Computed values

## gaseous W(NtBu)2(NMe2), name: bis(tert-butylimido)(dimethylamido)tungsten
G0W0@ωB97X-D3(BJ)//ωB97X-D3(BJ) results
remark: not checked against measurements
binding energy of occupied level 19 counted down from the HOMO, degenerate levels counted once: 17.3 eV
binding energy of occupied level 20 counted down from the HOMO, degenerate levels counted once: 17.6 eV
binding energy of occupied level 21 counted down from the HOMO, degenerate levels counted once: 20.2 eV
binding energy of occupied level 22 counted down from the HOMO, degenerate levels counted once: 22.1 eV
binding energy of occupied level 23 counted down from the HOMO, degenerate levels counted once: 22.5 eV
binding energy of occupied level 24 counted down from the HOMO, degenerate levels counted once: 22.9 eV

## gaseous Co(allyl)(CO)3, name: (allyl)tricarbonylcobalt
G0W0@ωB97X-D3(BJ)//ωB97X-D3(BJ) results
remark: not checked against measurements
binding energy of occupied level 19 counted down from the HOMO, degenerate levels counted once: 25.5 eV
binding energy of occupied level 20 counted down from the HOMO, degenerate levels counted once: 34.7 eV

## gaseous VCl3(NiPr2), name: trichloro(diisopropylamido)vanadium
G0W0@ωB97X-D3(BJ)//ωB97X-D3(BJ) results
remark: not checked against measurements
binding energy of occupied level 19 counted down from the HOMO, degenerate levels counted once: 14.0 eV
binding energy of occupied level 20 counted down from the HOMO, degenerate levels counted once: 14.3 eV
binding energy of occupied level 21 counted down from the HOMO, degenerate levels counted once: 14.8 eV
binding energy of occupied level 22 counted down from the HOMO, degenerate levels counted once: 15.1 eV
binding energy of occupied level 23 counted down from the HOMO, degenerate levels counted once: 15.6 eV
binding energy of occupied level 24 counted down from the HOMO, degenerate levels counted once: 15.6 eV

## gaseous SiMe(NMe2)2, name: bis(dimethylamido)(methyl)silicon
G0W0@ωB97X-D3(BJ)//ωB97X-D3(BJ) results
remark: not checked against measurements
binding energy of occupied level 19 counted down from the HOMO, degenerate levels counted once: 22.3 eV
binding energy of occupied level 20 counted down from the HOMO, degenerate levels counted once: 22.8 eV
binding energy of occupied level 21 counted down from the HOMO, degenerate levels counted once: 27.4 eV
binding energy of occupied level 22 counted down from the HOMO, degenerate levels counted once: 27.8 eV

## gaseous SiCl3(acac), name: (acetylacetonato)trichlorosilane
G0W0@ωB97X-D3(BJ)//ωB97X-D3(BJ) results
binding energy of occupied level 19 counted down from the HOMO, degenerate levels counted once: 17.7 eV
binding energy of occupied level 20 counted down from the HOMO, degenerate levels counted once: 18.4 eV

## gaseous Mn(OH)(acac), name: (acetylacetonato)(hydroxo)manganese
G0W0@ωB97X-D3(BJ)//ωB97X-D3(BJ) results
remark: not checked against measurements
binding energy of occupied level 19 counted down from the HOMO, degenerate levels counted once: 14.0 eV
binding energy of occupied level 20 counted down from the HOMO, degenerate levels counted once: 14.2 eV
binding energy of occupied level 21 counted down from the HOMO, degenerate levels counted once: 14.4 eV
binding energy of occupied level 22 counted down from the HOMO, degenerate levels counted once: 14.5 eV
binding energy of occupied level 23 counted down from the HOMO, degenerate levels counted once: 14.6 eV
binding energy of occupied level 24 counted down from the HOMO, degenerate levels counted once: 14.9 eV

## gaseous Zr(MeCp)Me, name: methyl(methylcyclopentadienyl)zirconium
G0W0@ωB97X-D3(BJ)//ωB97X-D3(BJ) results
remark: not checked against measurements
binding energy of occupied level 19 counted down from the HOMO, degenerate levels counted once: 24.0 eV
binding energy of occupied level 20 counted down from the HOMO, degenerate levels counted once: 26.9 eV
binding energy of occupied level 21 counted down from the HOMO, degenerate levels counted once: 34.9 eV
binding energy of occupied level 22 counted down from the HOMO, degenerate levels counted once: 36.0 eV

## gaseous TaCl3(OiPr), name: trichloro(isopropoxo)tantalum
G0W0@ωB97X-D3(BJ)//ωB97X-D3(BJ) results
remark: not checked against measurements
binding energy of occupied level 19 counted down from the HOMO, degenerate levels counted once: 23.2 eV
binding energy of occupied level 20 counted down from the HOMO, degenerate levels counted once: 24.5 eV
binding energy of occupied level 21 counted down from the HOMO, degenerate levels counted once: 25.1 eV
binding energy of occupied level 22 counted down from the HOMO, degenerate levels counted once: 31.2 eV

## gaseous PtCl2(cod), name: dichloro(1,5-cyclooctadiene)platinum
G0W0@ωB97X-D3(BJ)//ωB97X-D3(BJ) results
remark: not checked against measurements
binding energy of occupied level 19 counted down from the HOMO, degenerate levels counted once: 18.3 eV
binding energy of occupied level 20 counted down from the HOMO, degenerate levels counted once: 19.2 eV
binding energy of occupied level 21 counted down from the HOMO, degenerate levels counted once: 20.7 eV
binding energy of occupied level 22 counted down from the HOMO, degenerate levels counted once: 22.6 eV
binding energy of occupied level 23 counted down from the HOMO, degenerate levels counted once: 23.0 eV
binding energy of occupied level 24 counted down from the HOMO, degenerate levels counted once: 23.1 eV

## gaseous ZrCl2(NMe2)2, name: dichlorobis(dimethylamido)zirconium
G0W0@ωB97X-D3(BJ)//ωB97X-D3(BJ) results
remark: not checked against measurements
binding energy of occupied level 19 counted down from the HOMO, degenerate levels counted once: 37.1 eV

## gaseous FeF2(CO)2, name: dicarbonyldifluoroiron
G0W0@ωB97X-D3(BJ)//ωB97X-D3(BJ) results
remark: not checked against measurements
binding energy of occupied level 19 counted down from the HOMO, degenerate levels counted once: 34.2 eV
binding energy of occupied level 20 counted down from the HOMO, degenerate levels counted once: 37.2 eV

## gaseous CoClBr2, name: dibromochlorocobalt
G0W0@ωB97X-D3(BJ)//ωB97X-D3(BJ) results
remark: not checked against measurements
binding energy of occupied level 19 counted down from the HOMO, degenerate levels counted once: 15.4 eV
binding energy of occupied level 20 counted down from the HOMO, degenerate levels counted once: 16.0 eV
binding energy of occupied level 21 counted down from the HOMO, degenerate levels counted once: 16.3 eV
binding energy of occupied level 22 counted down from the HOMO, degenerate levels counted once: 24.1 eV
binding energy of occupied level 23 counted down from the HOMO, degenerate levels counted once: 24.6 eV
binding energy of occupied level 24 counted down from the HOMO, degenerate levels counted once: 25.2 eV

## gaseous Si(SiMe3)F2, name: difluoro(trimethylsilyl)silicon
G0W0@ωB97X-D3(BJ)//ωB97X-D3(BJ) results
remark: not checked against measurements
binding energy of occupied level 19 counted down from the HOMO, degenerate levels counted once: 16.9 eV
binding energy of occupied level 20 counted down from the HOMO, degenerate levels counted once: 18.8 eV
binding energy of occupied level 21 counted down from the HOMO, degenerate levels counted once: 22.4 eV
binding energy of occupied level 22 counted down from the HOMO, degenerate levels counted once: 23.4 eV
binding energy of occupied level 23 counted down from the HOMO, degenerate levels counted once: 36.8 eV

## gaseous Ru(chd)(CO)3, name: tricarbonyl(1,3-cyclohexadiene)ruthenium
G0W0@ωB97X-D3(BJ)//ωB97X-D3(BJ) results
remark: not checked against measurements
binding energy of occupied level 19 counted down from the HOMO, degenerate levels counted once: 23.3 eV
binding energy of occupied level 20 counted down from the HOMO, degenerate levels counted once: 24.0 eV
binding energy of occupied level 21 counted down from the HOMO, degenerate levels counted once: 26.4 eV
binding energy of occupied level 22 counted down from the HOMO, degenerate levels counted once: 34.5 eV

## gaseous dmamp, name: 1-dimethylamino-2-methyl-2-propoxyl radical
G0W0@ωB97X-D3(BJ)//ωB97X-D3(BJ) results
remark: not checked against measurements
binding energy of occupied level 19 counted down from the HOMO, degenerate levels counted once: 16.3 eV
binding energy of occupied level 20 counted down from the HOMO, degenerate levels counted once: 16.5 eV
binding energy of occupied level 21 counted down from the HOMO, degenerate levels counted once: 18.0 eV
binding energy of occupied level 22 counted down from the HOMO, degenerate levels counted once: 19.9 eV
binding energy of occupied level 23 counted down from the HOMO, degenerate levels counted once: 22.6 eV
binding energy of occupied level 24 counted down from the HOMO, degenerate levels counted once: 23.1 eV

## gaseous CoF(NH2), name: amidofluorocobalt
G0W0@ωB97X-D3(BJ)//ωB97X-D3(BJ) results
remark: not checked against measurements
binding energy of occupied level 19 counted down from the HOMO, degenerate levels counted once: 26.2 eV
binding energy of occupied level 20 counted down from the HOMO, degenerate levels counted once: 34.4 eV